{"formula": "VGeSi", "sg": "F222", "case": "+1.6% equibiaxial strain in (010)", "xc": "revPBE", "average DOS within approximately ±0.2 eV of the Fermi level [states/eV per atom]": 0.677}
{"formula": "Pd5InAs", "sg": "P4/mmm", "xc": "PBE", "average DOS within approximately ±0.2 eV of the Fermi level [states/eV per atom]": 0.180}
{"formula": "palladium (Pd)", "sg": "Fm-3m", "case": "biaxially strained by -3% in the (001) plane, cell otherwise fixed", "xc": "PW91", "average DOS within approximately ±0.2 eV of the Fermi level [states/eV per atom]": 2.054, "mean Fermi velocity ⟨vF⟩ [10⁵ m/s]": 2.947, "energy relative to the unstrained structure [meV atom⁻¹]": 34.14, "average in-plane stress (σxx + σyy)/2 (tensile > 0) [GPa]": -13.24}
{"formula": "InBP2", "sg": "P-3m1", "xc": "PBEsol", "average DOS within approximately ±0.2 eV of the Fermi level [states/eV per atom]": 0.342}